First-principles data

Task: estimate the HSE result for an extra Ti atom on the surface of free-standing pentagonal monolayer PdS2 (remark: an unsure charge correction; such values missed their lab check).
Answer: transition level above valence band (-1/-2) 2.64 eV, transition level below conduction band (-1/-2) -0.46 eV and transition level relative to the vacuum level (-1/-2) -3.56 eV

Q: What does r²SCAN on HSE06 geometries give for a substitutional manganese impurity at the hafnium site in monoclinic HfO2 (space group P2_1/c) (charge -2, spin 5/2, about C1 symmetry, nucleus: O with 3 Hf at 2.10 to 2.19 Å and 1 Mn at 2.22 Å, 2.22 Å from the atom with the most spin, mean of 2 alike)?
A: The quadrupole coupling eQVzz/h of ¹⁷O is -0.67 MHz and the net spin on the atom (in its Voronoi cell) is 0.039 electrons.